Calculated properties

## thermal ALD cycle Ru(Me-amd)2(CO)2 / purge / Si2H6 / purge for Ru on Ru(10-15), doses: 10 Pa for 2 s then 100 Pa for 10 s, with 5 s purges, Me-amd: N,N'-dimethylacetamidinate
a mean-field microkinetic model on r2SCAN+rVV10//rev-vdW-DF2 (worse than guessing on published processes) results
remark: this model missed its lab check; every site acts as a step edge in the model; the precursor already loosens a ligand as it lands; the model has no sink for the precursor's carbon, so any that stays limits growth; saturation is unsure, as dense layers rebuild the surface; no growth of Ru, with solid Ru2Si3 favoured; that may be false, as this functional puts deposition too far uphill; not yet steady
net growth per cycle (GPC) of Ru at 200 °C: 0.00 atoms/nm²